Task: estimate the PBEsol result for the (110) surface of Ra2TlTaO6 in Fm-3m (6.0 Å film).
Answer: valence band maximum below the vacuum level 5.5 eV

Task: estimate the LDA result for Fe(Si) in Ru2Si in Pnma, No. 62 (1/8 substitution) (remark: doubtful: it includes the strain energy of another functional's geometry).
Answer: ΔE_sub 1.4 eV

Q: What does r2SCAN give for Bi(Sn) (site 2 of 3) in MgSn5Te6 in C2/m, No. 12 (1/15 substitution) (remark: doubtful)?
A: The ΔE_sub is 0.7 eV.

Q: What does HSE06 give for the Ta4Ga2N(100) surface in Pbam, No. 55 (10.8 Å slab)?
A: The DOS within ~0.2 eV of EF is 0.407 states/eV per atom.

Q: What does PBEsol give for a (101) film of Ta2Al (about 10 Å thick, with B for the outermost Al)?
A: The work function is 3.7 eV.

Task: estimate the AM05 result for Ru(Ir) in Sr2IrCoSi2 in P-4m2, No. 115 (1/4 substitution).
Answer: DOS within ~0.4 eV of EF 0.569 states/eV per atom

Task: estimate the r2SCAN result for MgZr3Co2 in P4/mmm, No. 123 (remark: doubtful: it includes the strain energy of another functional's geometry).
Answer: formation energy -0.2 eV/atom

Task: estimate the HSE06 result for Ti(Y) in SrYF5 in C2/c, No. 15 (1/4 substitution) (remark: doubtful: two programs disagree under PBEsol).
Answer: ΔE_sub 3.2 eV